Simulation summary

tetragonal Y$_{2}$AgGa$_{8}$ [P4/mmm] / r²SCAN / principal EFG component V$_{zz}$ at the Y site -0.66 ×10²¹ V/m² / η$_{Q}$(Y) 0.00 / principal EFG component V$_{zz}$ at the Ag site 0.84 ×10²¹ V/m² / η$_{Q}$(Ag) 0.00
trigonal TlPbGaF$_{6}$ [P312] / r²SCAN / energy separation ΔE to the next valence band 1.01 eV
tetragonal Ac$_{2}$H$_{5}$ [I4$_{1}$/amd] / r²SCAN / unscreened free-carrier plasma energy ħω_p 2.42 eV / lowest bare plasma energy over all polarisations 1.97 eV / energy of the lowest plasmon mode 8.59 eV / α$_{s}$ (opaque sample) 72 % / visible light transmittance of a 10 nm film 62 % / hyperbolic spectral bandwidth Δ(ħω) 0.08 eV
rhombohedral Y$_{8}$CTe$_{4}$S$_{3}$ [R-3m] / r²SCAN / density of states at the Fermi level 0.34 per eV per atom
orthorhombic Ca$_{3}$Ag$_{6}$Ga$_{5}$ [Pmmn] / r²SCAN / mean atoms-in-molecules (AIM) basin volume for Ca 14.2 Å³ / mean atoms-in-molecules (AIM) basin volume for Ag 22.9 Å³ / mean atoms-in-molecules (AIM) basin volume for Ga 20.0 Å³
triclinic GaPO$_{2}$S$_{2}$ [P1] / r2SCAN shifted to the HSE06 gap / refractive index n at 5° from [100] (λ = 589 nm) 1.81 / index of refraction at 589 nm along a principal axis tilted 28° from b 2.02 / n at 589 nm along the indicatrix axis 47° from the crystallographic c axis 2.13
Hg2Co2O2(SO4)2·H2O [Pbcm] / r2SCAN+U / ΔH$_{f}$ -1.3 eV per atom
rhombohedral Mg$_{3}$Rh$_{3}$Sb [R-3m] / r²SCAN / volume per atom 17 Å^3/atom
orthorhombic Sc$_{7}$Ir$_{2}$S$_{2}$ [Imm2] / r²SCAN / average Sc Bader charge 1.40 e / average Ir Bader charge -3.22 e / average S Bader charge -1.68 e
rhombohedral Ba$_{8}$As$_{3}$PBr$_{4}$ [R-3m] / HSE / calculated band gap E$_{g}$ 1.8 eV
Tl3Ac3US8 [R-3m] / r2SCAN+rVV10 / absolute local spin moment on U including SOC 1.76 μB / total spin magnetic moment with spin-orbit coupling 1.88 μB per formula unit
tetragonal NaLa$_{5}$S$_{8}$ [I-4] / r²SCAN / second-order elastic constant C$_{11}$ 124 GPa / second-order elastic constant C$_{12}$ 33.3 GPa / second-order elastic constant C$_{13}$ 40.7 GPa / second-order elastic constant C$_{33}$ 130 GPa / second-order elastic constant C$_{44}$ 31.2 GPa / second-order elastic constant C$_{66}$ 27.1 GPa